First-principles data

Compound	Symmetry	Case	Functional	Remark	Result
Ga6N3P2As	Pm, No. 6	neutral N-site vacancy (site 2 of 3), 24 atoms/cell	DFT-LDA	-	electronic DOS in a window of about ±0.4 eV centered on the Fermi energy 0.127 states/eV per atom
TiNiAl6	C2/m	(010) surface, 3.9 Å film	r2SCAN meta-GGA	-	total magnetic moment per atom 0.2 Bohr magnetons per atom
Cu3Au-type PdCu3(311) surface	-	4.4-Å-thick slab	DFT (PBEsol)	-	surface formation energy 1.9 J/m2
HfZr4TiN6	P4mm, No. 99	-	N12	-	electronic DOS in a window of about ±0.4 eV centered on the Fermi energy 0.374 states/eV per atom
Y2Rh3Au	R-3m, No. 166	In atom occupying an Au lattice site, 1 out of 4	DFT-LDA	-	electronic DOS in a window of about ±0.4 eV centered on the Fermi energy 0.786 states/eV per atom
Ti2NbSi6(001) surface	C222, No. 21	19.7-Å-thick slab	BEEF-vdW	-	electronic DOS in a window of about ±0.2 eV centered on the Fermi energy 0.460 states/eV per atom
In2Al3P2As3	C2, No. 5	neutral As-on-Al antisite defect (site 2 of 2), 30 atoms/cell	LC-ωPBE	-	theoretical widest DOS gap near the Fermi level EF 4.660 eV; theoretical E_LUMO − E_HOMO 4.660 eV
Ir2RhCo3	P3m1	(11-20) surface, 3.9 Å film	vdW-DF-C09	doubtful: it includes the strain energy of another functional's geometry	surface formation energy 3.3 J/m2
Ga5N2P3	Imm2	(100) surface, 3.6 Å film	HSE06 hybrid DFT	-	average nearest-neighbor distance 2.025 angstrom; slab thickness between the outermost nuclei 3.052 angstrom; closest atom–atom distance 1.842 angstrom
Ba7Sr4Ca(10-10) surface	P-3m1, No. 164	5.8-Å-thick slab	DFT-LDA	doubtful: it includes the strain energy of another functional's geometry	surface formation energy 0.7 J/m2
Mg3Au2Ag2(11-20) surface	R-3m, No. 166	9.2-Å-thick slab	HSE06 hybrid DFT	-	work function Φ 4.1 eV
TiCu2Al	Fm-3m, No. 225	Re atom occupying a Cu lattice site, 1 out of 16	r2SCAN+D3(BJ)	-	electronic DOS in a window of about ±0.4 eV centered on the Fermi energy 0.391 states/eV per atom
LuAlF6	Fm-3m	-	HSE06 hybrid DFT	-	volume per atom 15 A^3/atom
D019 WCo3	P63/mmc	Hf substituting for W, 1 in 6	DFT (PBEsol)	-	unit-cell edge length a 5.065 angstrom; lattice parameter c 4.064 angstrom; mean dopant–neighbour distance over the 12 closest atoms 2.576 angstrom; relative change in volume per atom 1.235 %
ZrTiFe2(110) surface	P4/mmm, No. 123	8.5-Å-thick slab	PBEsol+DMFT	-	largest screened d-shell local moment in the paramagnetic phase 0.558 μ_B; largest unscreened (instantaneous) d-shell local moment 1.847 μ_B; quasi-particle mass in units of the bare band mass 1.516
TaPtAl	F-43m	-	MS2	-	hole conductivity effective mass (directional harmonic mean) 0.207 m_0
YIrSn	Pnma, No. 62	-	DFT-LDA	doubtful: it includes the strain energy of another functional's geometry	ΔEf -0.8 eV per atom
GeSi6C	R3m, No. 160	-	DFT (PBEsol)	-	theoretical Eg 0.0 eV
EuAgP	P63/mmc, No. 194	neutral P-site vacancy, 24 atoms/cell	DFT (PBEsol)	-	electronic DOS in a window of about ±0.4 eV centered on the Fermi energy 2.227 states/eV per atom; spin polarization around the Fermi energy 92.86 %; net spin magnetisation per cell 56 μ_B; highest spin magnetic moment among all atomic sites 6.816 μ_B
YMn2B2	I4/mmm, No. 139	-	HSEsol	-	electronic DOS in a window of about ±0.4 eV centered on the Fermi energy 0.307 states/eV per atom; spin polarization around the Fermi energy -14.44 %; highest spin magnetic moment among all atomic sites 2.659 μ_B
Cu2B2S3Se	C2, No. 5	-	r2SCAN meta-GGA	-	theoretical widest DOS gap near the Fermi level EF 1.803 eV; theoretical E_LUMO − E_HOMO 1.803 eV
Ni2TeSe3	R-3m, No. 166	freestanding sheet, layer count 1	optPBE-vdW	-	work function Φ 5.0 eV
MnHfSb2(10-10) surface	P-3m1, No. 164	10.3-Å-thick slab	BLYP	-	total magnetic moment per atom 0.9 Bohr magnetons per atom
SrSn2Te3(11-20) surface	P-3m1, No. 164	4.5-Å-thick slab	HISS	-	theoretical Eg^dir 2.518 eV